{"formula": "diamond cubic elemental silicon", "case": "complex of a substitutional Au dopant and the O interstitial, charge 0, spin 1/2, about Cs symmetry, nucleus: Si with 1 O at 1.62 Å, 2 Si at 2.33 Å and 1 Au at 2.42 Å, 3.99 Å from the atom with the most spin", "xc": "DD-PBE0 on HSE06 geometries", "remark": "the isotropic part lacks core polarization", "²⁹Si Fermi contact term [MHz]": 10.3, "b(²⁹Si) (A∥ = a + 2b) [MHz]": 0.72}